According to PBE, PbZrO$_3$ (Amm2, no. 38) has a calculated smallest direct gap of 2.903 eV.

At the LDA level, PbBi2SnO6 (P4/mmm) shows a density of states within about 0.2 eV of the Fermi level of 0.168 states/eV per atom.

At the r²SCAN+D3(BJ) level, Au$_5$HI$_4$ (I4/mmm, no. 139) shows a volume of 31.4 Å³/atom.

At the WC level, theta-Ni2Si (P63/mmc) shows a density of states within about 0.2 eV of the Fermi level of 0.574 states/eV per atom.

According to PBEsol, RbMnSb (P4/nmm, no. 129) (at the lattice parameters of CsMnSb) has a mean distance to the nearest neighbour of 3.012 Å and a mean distance from the Rb site to its 18 nearest neighbours of 4.135 Å.

At the r²SCAN+rVV10 level, Ga$_2$AlPSb$_2$ (P3m1, no. 156) (remark: doubtful: it includes the strain energy of another functional's geometry) shows an energy of formation of -0.23 eV/atom.

According to WC, NbAs (P6$_3$mc, no. 186) (remark: doubtful) has a density of states within about 0.2 eV of the Fermi level of 0.728 states/eV per atom.

At the r²SCAN level, ThFe2 (Fd-3m) (at 6 GPa) shows a net moment of 1.19 μB/atom.

According to PBEsol, ordered NiGe$_{0.5}$Si$_{0.5}$ (Pmc2$_1$, no. 26) (-1% uniaxial deformation along [010]) has a lattice constant a of 3.412 Å, a lattice constant b of 5.584 Å, a lattice constant c of 5.221 Å, a density of 7.282 g/cm³, a mean distance to the nearest neighbour of 2.291 Å and a shortest distance from Si to its first shell of neighbours of 2.267 Å.

According to r²SCAN, SnReSe$_4$ (P2/m, no. 10) has a net moment of 0.23 μB/atom.

At the MACE-MPA-0 (machine-learned potential) level, Li$_4$Au$_2$CdSn (R3m, no. 160) shows a bulk modulus of 52 GPa.

At the PBE level, ordered Mg$_{0.5}$Zn$_{0.5}$O (C2/m, no. 12) shows a calculated band gap of 2.07 eV. Experimentally, Mg0.5Zn0.5O (alloy) has a band gap of 4.5 eV (film, metastable solid solution).

At the PET-OMat-S (machine-learned potential) level, Al$_2$NP (P3m1, no. 156) shows a shear modulus (Hill average) of 58.82 GPa, a Young's modulus (Hill average) of 150.3 GPa, an elastic constant C11 of 182.9 GPa, an elastic constant C12 of 60.47 GPa, an elastic constant C13 of 75.64 GPa and an elastic constant C33 of 238.1 GPa.

At the LDA level, SnPbSSe (Pmc2$_1$, no. 26) shows a mean electron mass of 0.19 m_e.

According to PBE+D3(BJ), high-temperature clinoenstatite (MgSiO$_3$) (+2% strain along [001], no Poisson relaxation) has a calculated band gap of 4.37 eV. In the lab, unstrained MgSiO3 (enstatite, Pbca) shows a band gap of 8.8 eV (300 K, normal-incidence specular reflectance).

At the PBE level, ZrSi4C5 (R3m) shows an energy of formation of -0.12 eV/atom.